Calculated properties

1. EuZn (Pm3̄m): DFT-r2SCAN (remark: metallic, and in good metals electrons carry most of the heat) κe at room temperature (Wiedemann–Franz, PBEsol) 32 W/m-K, bulk modulus divided by modulus of rigidity 1.40, speed of longitudinal sound waves 3.22 km s⁻¹, shear wave velocity 1.95 km s⁻¹, average sound velocity 2.15 km s⁻¹, θD 217 K, minimum lattice thermal conductivity κ_min 0.45 W/m-K
2. Cs4Hf3Se14 (C2/c): r2SCAN+rVV10 avg. Bader vol. (Cs) 38.1 Å^3, avg. Bader vol. (Hf) 13.2 Å^3, avg. Bader vol. (Se) 33.5 Å^3
3. TbOF (R-3m): DFT-r2SCAN bulk modulus divided by modulus of rigidity 2.11, speed of longitudinal sound waves 5.52 km s⁻¹, shear wave velocity 2.97 km s⁻¹, average sound velocity 3.32 km s⁻¹, θD 418 K, minimum lattice thermal conductivity κ_min 1.1 W/m-K
4. Ba₆Co₇F₂₆ (Cm): r2SCAN+U calculated Eg 3.58 eV
5. Y₃Ir₇Ga₂ (R3̄m): DFT-r2SCAN optical dielectric constant (real part, 633 nm) -8.1, imaginary dielectric function ε2(633 nm) 28
6. La₂MgFe₂ (Cmmm): DFT-r2SCAN d ln M/d ln V 0.55, incompressibility K 40.3 GPa
7. AmOCl (P4/nmm): DFT-r2SCAN spin polarisation of the current 100 %
8. tin monoxide (Pca2₁): r2SCAN+rVV10 calculated Eg 1.87 eV [experiment: SnO (P4/nmm): band gap = 0.7 eV (indirect, approximate)]
9. Mg3Ag13 (P4mm): DFT-r2SCAN spectral reflectance R(λ) at 450 nm 59 %, spectral reflectance R(λ) at 550 nm 94 %, spectral reflectance R(λ) at 633 nm 95 %, spectral reflectance R(λ) at 650 nm 95 %
10. La2Y5Sc2 (P-1): DFT-r2SCAN 3d-projected electron count per Sc site in the occupied bands 1.6, DOS-weighted average of E − EF over occupied Sc 3d states -0.77 eV
11. Li₃InH₆ (P2₁/c): DFT-r2SCAN E_form -0.16 eV/atom
12. shandite Rh₃Sn₂S₂ (R3̄m): DFT-r2SCAN magnitude of the Rh spin magnetic moment with spin-orbit coupling 0.17 Bohr magnetons, net spin moment with SOC 0.58 μB per formula unit